- Ru₃PtNi₂ intermetallic in Pmma, no. 51: HSEsol computed band gap 0.00 eV